DFT results

According to transition-state theory on HSE06-D3(BJ)//r²SCAN+rVV10, the reaction O-H* + RuCpEt(CO)2 → O-RuEt(CO)2* + CpH (RuCpEt(CO)2 = dicarbonyl(cyclopentadienyl)(ethyl)ruthenium) at a full inhibitor layer of acetic acid (bound by AcOH + OH* → C2H3O2* + H2O; 3.4 per nm²) on amorphous SiO2 with 4.1 OH per nm² (1.45 nm² cell, gas at 10 Pa) (remark: not checked against measurements; one patch of a glass that a learned potential made; the slab has a lower form; with estimated vibrations) has a Arrhenius activation energy of the reaction from the adsorbed state (250 °C) of 2.53 eV, a log10 of the rate constant of the reaction from the adsorbed state in s⁻¹ (250 °C) of -12.4, a log10 of the reverse rate constant in s⁻¹ (250 °C) of 3.7 and a log10 of the reaction probability per collision (250 °C) of -24.2.
At the r²SCAN+rVV10 level, the reaction O-H* + Ru(EtCp)2 → O-Ru(EtCp)* + EtCpH (Ru(EtCp)2 = bis(ethylcyclopentadienyl)ruthenium) at a full inhibitor layer of butanethiol (bound by BuSH + OH* → C4H9S* + H2O; 5.8 per nm²) on hydroxylated (0001) face of hexagonal La₂O₃ at an areal OH density of 10.0 nm⁻² (1.20 nm² cell) (remark: not checked against measurements; from a constrained structure, not a true saddle; the slab has a lower form; the surface has many forms, and lower ones may exist) shows a transition-state energy (relative to the separated reactants) of 12.04 eV and a shift of the transition-state energy by the inhibitor (inhibited less uninhibited surface, each at its best site) of 10.75 eV.
According to transition-state theory on optB88-vdW//r²SCAN+rVV10, the reaction [C2H6N]* + AlMe3 → Me* + [C2H6N]AlMe2 (AlMe3 = trimethylaluminium) at a full inhibitor layer of bis(dimethylamino)dimethylsilane (bound by SiMe2(NMe2)2 → SiC4H12N* + C2H6N*; 1.3 per nm²) on clean W(110) (1.48 nm² cell, gas at 10 Pa) (remark: not checked against measurements; from a constrained structure, not a true saddle; the top may be a constrained point on the way into the layer; with estimated vibrations) has a log10 of the net rate per site in s⁻¹, ignoring competing reactions (150 °C) of -0.8, a log10 of the net rate per site in s⁻¹, ignoring competing reactions (250 °C) of -1.1 and a log10 of the net rate per site in s⁻¹, ignoring competing reactions (350 °C) of -1.2.
At the transition-state theory on optB88-vdW//r²SCAN+rVV10 level, the reaction MoF5* + H2 → MoHF4* + HF on amorphous WO3 with 4.1 OH per nm² (a model of tungsten's native oxide), carrying the product of MoF6 → MoF5* + F* (1.46 nm² cell, gas at 10 Pa) (remark: not checked against measurements; a higher saddle may lie on the way; an unconfirmed saddle; one patch of a glass that a learned potential made; the precursor's own reaction is doubtful) shows a Arrhenius activation energy of the reaction from the adsorbed state (250 °C) of 1.72 eV, a log10 of the rate constant of the reaction from the adsorbed state in s⁻¹ (250 °C) of -6.0 and a log10 of the reaction probability per collision (250 °C) of -18.9.
At the optB88-vdW//r²SCAN+rVV10 level, the reaction Ru(tmm)(CO)3 → Ru(CO)3* + tmm* (Ru(tmm)(CO)3 = tricarbonyl(trimethylenemethane)ruthenium) at a full inhibitor layer of octylphosphonic acid (bound by OctPO3H2 → PC8H18O3* + ½ H2; 5.4 per nm²), less one molecule per cell, on clean Cu(111) (1.48 nm² cell) (remark: not checked against measurements; a surface atom is drawn up, over an unknown barrier; from a constrained structure, not a true saddle; its electronic state is in doubt; the inhibitors move aside, over an unknown barrier; the reference layer relaxed to a lower form) shows a transition-state energy (relative to the separated reactants) of 2.92 eV, an activation barrier (from the adsorbed state) of 3.44 eV and a shift of the transition-state energy by the inhibitor (inhibited less uninhibited surface, each at its best site) of 3.02 eV.
According to r²SCAN+rVV10, an inhibitor layer of trimethoxy(propyl)silane (bound by Si(nPr)(OMe)3 + H* → SiC5H13O2* + CH4O) on amorphous TiO₂ with 4.1×10¹⁴ OH/cm² (1.46 nm² cell) (remark: this method missed its lab check on layers' densities and losses; one patch of a glass that a learned potential made; sensitive to the site) has a saturation coverage (until sites run out or further molecules gain over 0.9 eV less than the first) of 2.0 molecules per nm².
According to transition-state theory on r²SCAN+rVV10, the reaction C6H15O3Si* + H2 → Si(nPr)(OMe)3 + H* at a full inhibitor layer of trimethoxy(propyl)silane (bound by Si(nPr)(OMe)3 → SiC6H15O3* + ½ H2; 1.8 per nm²) on bare Pt(111) (1.67 nm² cell, gas at 10 Pa) (remark: this method missed its lab check on layers' densities and losses) has a Arrhenius activation energy of desorption of the gaseous product (250 °C) of 1.25 eV, a log10 of the prefactor of desorption of the gaseous product in s⁻¹ (250 °C) of 18.6 and a log10 of the rate constant of desorption of the gaseous product in s⁻¹ (250 °C) of 6.5.
At the transition-state theory on rev-vdW-DF2//r²SCAN+rVV10 level, the reaction O-H* + MoCl5 → O-MoCl4* + HCl on hydroxyl-covered wurtzite ZnO(0001) (bridging OH coverage 5.6 nm⁻²) (1.08 nm² cell, gas at 10 Pa) (remark: this method missed its lab check on sticking probabilities; a higher saddle may lie on the way; includes a rearrangement of the surface; the polar slab has an unscreened field; the saddle may be that of another motion; with estimated vibrations) shows a log10 of the rate constant of the reaction from the adsorbed state in s⁻¹ (250 °C) of -1.6.
At the transition-state theory on optB88-vdW//r²SCAN+rVV10 level, the reaction [C2H5O]* + Ru(tmm)(CO)3 → [C2H5O]Ru(tmm)(CO)2* + CO (Ru(tmm)(CO)3 = tricarbonyl(trimethylenemethane)ruthenium) at a full inhibitor layer of ethanol (bound by EtOH + OH* → C2H5O* + H2O; 4.5 per nm²) on hydroxylated (1̄11) surface of monoclinic ZrO₂, with 4.5 bridging OH groups per nm² (1.33 nm² cell, gas at 10 Pa) (remark: not checked against measurements; an unconfirmed saddle; with estimated vibrations) shows a Arrhenius activation energy of the reaction from the adsorbed state (250 °C) of 2.27 eV, a log10 of the rate constant of the reaction from the adsorbed state in s⁻¹ (250 °C) of -8.8, a log10 of the reverse rate constant in s⁻¹ (250 °C) of 10.5 and a log10 of the reaction probability per collision (250 °C) of -20.6.
At the transition-state theory on rev-vdW-DF2//r²SCAN+rVV10 level, the reaction C2H5S* → C2H5* + S* at a full inhibitor layer of diethyl disulfide (bound by Et2S2 → 2 C2H5S*; 2.5 per nm²) on bare Ru(0001) (1.57 nm² cell) (remark: r2SCAN+rVV10 missed its lab check on layers' densities and losses; the loss may only thin the layer; the product can fall back, so it assumes a further step that takes 1 s; the products may lie far above their lowest places; with estimated vibrations) shows a log10 of the net rate per site in s⁻¹, ignoring competing reactions (150 °C) of 0.2, a log10 of the net rate per site in s⁻¹, ignoring competing reactions (250 °C) of 0.1, a log10 of the net rate per site in s⁻¹, ignoring competing reactions (350 °C) of 0.1 and a log10 of the net rate per site in s⁻¹, ignoring competing reactions (450 °C) of 0.0.
According to rev-vdW-DF2//r²SCAN+rVV10, the reaction MoF6 → MoF5* + F* at a full inhibitor layer of ethanol (bound by EtOH + OH* → C2H5O* + H2O; 5.4 per nm²) on amorphous Al2O3 with 7.2 OH per nm² (1.11 nm² cell) (remark: not checked against measurements; one patch of a glass that a learned potential made; the slab has a lower form) has a shift of the transition-state energy by the inhibitor (inhibited less uninhibited surface, each at its best site) of 1.06 eV.
According to transition-state theory on rev-vdW-DF2//r²SCAN+rVV10, the reaction MoCl5 → MoCl4* + Cl* at a full inhibitor layer of aniline (bound by aniline → aniline*; 1.3 per nm²), less one molecule per cell, on bare Ir(111) (1.59 nm² cell, gas at 10 Pa) (remark: not checked against measurements; the product can fall back, so it assumes a further step that takes 1 s; with estimated vibrations) has a log10 of the net rate per site in s⁻¹, ignoring competing reactions (250 °C) of -0.3, a log10 of the net rate per site in s⁻¹, ignoring competing reactions (400 °C) of 0.0 and a log10 of the net rate per site in s⁻¹, ignoring competing reactions (550 °C) of 0.1.
According to transition-state theory on ωB97M-V//r²SCAN+rVV10, bis(cyclopentadienyl)dihydridomolybdenum adsorbed on amorphous HfO₂ with 6.7×10¹⁴ OH/cm² (1.19 nm² cell) (remark: not checked against measurements; one patch of a glass that a learned potential made) has a Arrhenius activation energy of molecular desorption (250 °C) of 1.43 eV, a log10 of the rate constant of molecular desorption in s⁻¹ (150 °C) of 0.5, a log10 of the rate constant of molecular desorption in s⁻¹ (250 °C) of 3.8, a log10 of the rate constant of molecular desorption in s⁻¹ (350 °C) of 6.0 and a log10 of the rate constant of molecular desorption in s⁻¹ (450 °C) of 7.5.
At the transition-state theory on rev-vdW-DF2//r²SCAN+rVV10 level, the reaction C12H28NSi* → CH2* + C11H26NSi* at a full inhibitor layer of (dimethylamino)dimethyl(octyl)silane (bound by SiMe2(nOct)(NMe2) → SiC12H28N* + ½ H2; 2.6 per nm²) on clean Mo(110) (1.54 nm² cell) (remark: r2SCAN+rVV10 missed its lab check on layers' densities and losses; an unconfirmed saddle; faster ways of decomposing weren't searched; the product can fall back, so it assumes a further step that takes 1 s; the products may lie far above their lowest places; with estimated vibrations) shows a log10 of the net rate per site in s⁻¹, ignoring competing reactions (150 °C) of -3.2, a log10 of the net rate per site in s⁻¹, ignoring competing reactions (250 °C) of -2.6, a log10 of the net rate per site in s⁻¹, ignoring competing reactions (350 °C) of -2.2 and a log10 of the net rate per site in s⁻¹, ignoring competing reactions (450 °C) of -1.9.
At the transition-state theory on rev-vdW-DF2//r²SCAN+rVV10 level, the reaction HfCp2Cl2 → Hf(C5H5)2Cl* + Cl* (HfCp2Cl2 = dichlorobis(cyclopentadienyl)hafnium) on bare cubic TaN(100), distorted (1.54 nm² cell, gas at 10 Pa) (remark: this method missed its lab check on sticking probabilities; a structure isn't fully relaxed; its electronic state is in doubt; the ideal slab's distortion is peculiar to this cell; the product can fall back, so it assumes a further step that takes 1 s) shows a log10 of the net rate per site in s⁻¹, ignoring competing reactions (150 °C) of 2.5, a log10 of the net rate per site in s⁻¹, ignoring competing reactions (250 °C) of 2.1, a log10 of the net rate per site in s⁻¹, ignoring competing reactions (350 °C) of 1.7 and a log10 of the net rate per site in s⁻¹, ignoring competing reactions (450 °C) of 1.3.
According to rev-vdW-DF2//r²SCAN+rVV10, the reaction Ru(dmbd)(CO)3 → Ru(dmbd)(CO)2* + CO (Ru(dmbd)(CO)3 = tricarbonyl(2,3-dimethylbutadiene)ruthenium) on TiN(111) capped by 1 ML O in the next-layer N positions, with one in three O bearing H (0.93 nm² cell) (remark: not checked against measurements) has a reaction energy (from the separated reactants to the separated products) of 1.89 eV.
According to transition-state theory on r²SCAN+rVV10, H2 adsorbed on amorphous MoO3 with 4.1 OH per nm² (a model of molybdenum's native oxide), carrying the product of O-H* + MoO2(acac)2 → O-MoO2(acac)* + Hacac (1.46 nm² cell, gas at 10 Pa) (remark: not checked against measurements; one patch of a glass that a learned potential made; the precursor's own reaction is doubtful) has a log10 of the equilibrium fractional coverage by the intact molecule, ignoring reactions (250 °C) of -7.1.
At the r²SCAN+rVV10 level, the reaction Mo(CO)6 → Mo(CO)5* + CO on NH₂/H-terminated Si(100)-(2×1) (one of each per dimer, all NH₂ on the same side of the dimer row) (1.18 nm² cell) shows a length of the new Mo-N bond in the product of 2.35 Å.
According to transition-state theory on HSE06-D3(BJ)//r²SCAN+rVV10 (no better than guessing on published processes), the initial uptake of SiHCl3 with no inhibitor on Ge(100)-(2×1) with H-Ge-Ge-H dimers versus OH-terminated amorphous SiO₂ (4.1 groups/nm²) (precursor at 10 Pa) (remark: r2SCAN+rVV10 missed its lab check on sticking probabilities; first steps on ideal surfaces, not a film's selectivity; one patch of a glass that a learned potential made; the limits are for a further step that takes 1 s or no time; the slab has a lower form; this approach missed its lab check on selectivity; uptake on SiO2 may be too low) has a lower limit of log10 of the uptake rate on H-terminated Ge over that on SiO2 (400 °C) of -6.2, a lower limit of log10 of the uptake rate on H-terminated Ge over that on SiO2 (500 °C) of -5.2, a lower limit of log10 of the uptake rate on H-terminated Ge over that on SiO2 (600 °C) of -4.3, a upper limit of log10 of the uptake rate on H-terminated Ge over that on SiO2 (400 °C) of -4.0, a upper limit of log10 of the uptake rate on H-terminated Ge over that on SiO2 (500 °C) of -3.2 and a upper limit of log10 of the uptake rate on H-terminated Ge over that on SiO2 (600 °C) of -2.6.
At the transition-state theory on r²SCAN+rVV10 level, the reaction Mo(C6H6)(C6H6·H)* + H2 → MoH(C6H6)(C6H6·H)* + H* (with that H on an atom that held the fragment) on β-Si3N4(0001) with 6.0 OH and 6.0 NH per nm², carrying the product of O-H* + Mo(C6H6)2 → O-Mo(C6H6)(C6H6·H)* (1.50 nm² cell, gas at 10 Pa) (remark: not checked against measurements; a by-product's leaving isn't counted; a higher saddle may lie on the way; a lower path may exist; a product has no bond to the surface, and might desorb; other bonds change too; the product can fall back, so it assumes a further step that takes 1 s; the slab has a lower form; with estimated vibrations) shows a log10 of the net rate per site in s⁻¹, ignoring competing reactions (150 °C) of -8.7, a log10 of the net rate per site in s⁻¹, ignoring competing reactions (250 °C) of -7.1, a log10 of the net rate per site in s⁻¹, ignoring competing reactions (350 °C) of -7.6 and a log10 of the net rate per site in s⁻¹, ignoring competing reactions (450 °C) of -8.1.
According to r²SCAN+rVV10, MoO2Cl2 adsorbed on a full inhibitor layer of (dimethylamino)trimethylsilane (bound by SiMe3(NMe2) + H* → SiC3H9* + C2H7N; 3.3 per nm²), less one molecule per cell, on Si₀.₅Ge₀.₅(100) terminated with OH on the Si atom and H on the Ge atom of every dimer, on alternate sides of the row (1.22 nm² cell) (remark: not checked against measurements; one random arrangement of the alloy) has a molecular adsorption energy (negative if bound) of -0.84 eV.
According to RPBE//r²SCAN+rVV10, the reaction WF5* + H2 → WHF4* + HF on disordered RuO2 layer on Ru(0001), with 3.8 OH per nm² (a model of ruthenium's native oxide), carrying the product of WF6 → WF5* + F* (with further changes of bonds) (1.57 nm² cell) (remark: not checked against measurements; its electronic state is in doubt; one patch of a glass that a learned potential made; the precursor's own reaction is doubtful) has an activation barrier (from the adsorbed state) of 1.61 eV, a transition-state energy (relative to the separated reactants) of 1.71 eV, a reaction energy (from the separated reactants to the adsorbed products) of 1.42 eV, a reaction energy (from the separated reactants to the separated products) of 1.38 eV and a desorption energy of the gaseous product of -0.04 eV.